| crystal | system | functional | remark | ground-state q_Bader(Ru) [e] | final-state partial charge on Ru from Bader analysis, including the charge of the core hole [e] |
|---|---|---|---|---|---|
| bare Ru(0001) | surface Ru atom (bonded to 9 Ru, and to C of the adsorbate; level with the adsorbate-free surface's top heavy atom) beside intact adsorbed HfCp2Me2, coverage 0.99 per nm² | r2SCAN on r2SCAN+rVV10 geometries | at best metastable, as a reacted form is lower | 0.10 | -0.20 |